{"compound": "zinc indium tin arsenide (ZnIn2SnAs4)", "space_group": "I-42m, tetragonal", "system": "Au_Zn defect, 1-in-4 replacement", "method": "hybrid DFT (HSE06)", "calculated E_LUMO − E_HOMO [eV]": 0.000}
{"compound": "indium monoantimonide", "space_group": "P3m1, trigonal", "system": "N_Sb defect, 1-in-18 replacement", "method": "hybrid DFT (HSE06)", "calculated E_LUMO − E_HOMO [eV]": 0.000}